DFT results

Formula	Space group	System	Functional	Seebeck coefficient at 300 K (doping 1e+18 per cm³) [μV/K]	Seebeck coefficient at 300 K (doping 1e+19 per cm³) [μV/K]	Seebeck coefficient at 300 K (doping 1e+20 per cm³) [μV/K]	Seebeck coefficient at 300 K (doping 1e+21 per cm³) [μV/K]
BaYAgTe3	Cmcm	p-type transport	HSE06 + SOC	361	180	79	21
KLi6BiO6	R-3m	electrons as charge carriers	r2SCAN + SOC	-417	-225	-76	-18